First-principles data

compound; symmetry; system; method; remark; result
fully lithiated graphite (LiC6); -; nickel-on-lithium substitution, doped at 1 in 6, biaxially strained by -3% in the (0001) plane; GGA-PBEsol; -; mean density of states in a window of roughly ±0.4 eV centred on EF 0.152 states/eV per atom
Au5CoSn6; No. 164; neutral vacant gold site (site 3 of 3), 36-atom host supercell; r2SCAN meta-GGA; -; mean density of states in a window of roughly ±0.4 eV centred on EF 0.429 states/eV per atom
TaWN2; No. 44; neutral vacant tungsten site, 32-atom host supercell; GGA-PBEsol; -; mean density of states in a window of roughly ±0.4 eV centred on EF 0.225 states/eV per atom
Fe2Co4InSb; No. 166; -; r2SCAN meta-GGA; doubtful; "mean density of states in a window of roughly ±0.4 eV centred on EF 0.247 states/eV per atom; spin polarisation of the electronic states near the Fermi level 23.57 %"
Ti2NbCN2; No. 71; phosphorus-on-nitrogen substitution, x_P = 10%; SCAN; -; mean density of states in a window of roughly ±0.4 eV centred on EF 0.363 states/eV per atom
ordered Hf0.5Ti0.5NbGe4; No. 21; -; GGA-PBEsol; -; "mean density of states in a window of roughly ±0.4 eV centred on EF 0.327 states/eV per atom; TiNbGe4–HfNbGe4 mixing energy (F222 endmembers as reference) 0.768 meV per atom"
shandite-type Rh3Pb2Se2; -; -; r2SCAN meta-GGA; -; mean density of states in a window of roughly ±0.4 eV centred on EF 0.465 states/eV per atom
NbMoN2; No. 25; antimony-on-molybdenum substitution, x_Sb = 25%; GGA-PBE; -; mean density of states in a window of roughly ±0.4 eV centred on EF 0.395 states/eV per atom
Ni2ZnGe; No. 225; neutral vacant germanium site, 32-atom host supercell; revPBE; -; mean density of states in a window of roughly ±0.4 eV centred on EF 0.522 states/eV per atom
Ru2O3; No. 15; fluorine-on-oxygen substitution (site 2 of 2), x_F = 16.7%; GGA-PBE; -; mean density of states in a window of roughly ±0.4 eV centred on EF 0.608 states/eV per atom
PbCdTe2; No. 166; -; DFT-LDA; doubtful: the average over energy may be far from the value at the Fermi level itself, and can even change the other way; mean density of states in a window of roughly ±0.4 eV centred on EF 0.194 states/eV per atom
BaZn2P2; I4/mmm; Ga substituting for Zn, 25% Ga; TPSS; -; mean density of states in a window of roughly ±0.4 eV centred on EF 0.232 states/eV per atom
Th3B2C3; No. 10; gallium-on-boron substitution, on 1 of 8 sublattice sites; GGA-PBEsol; -; mean density of states in a window of roughly ±0.4 eV centred on EF 0.412 states/eV per atom
Si3CGe2; Imm2; under +1.6% of biaxial strain in the (001) plane (on the ordered crystal's own axes); GGA-PBEsol; -; mean density of states in a window of roughly ±0.4 eV centred on EF 0.093 states/eV per atom
VPt3Se8; P-3m1; -; PW91; -; "mean density of states in a window of roughly ±0.4 eV centred on EF 0.391 states/eV per atom; spin polarisation of the electronic states near the Fermi level 41.35 %"
Cu2IrOsO6; No. 148; -; DFT-LDA; -; mean density of states in a window of roughly ±0.4 eV centred on EF 0.674 states/eV per atom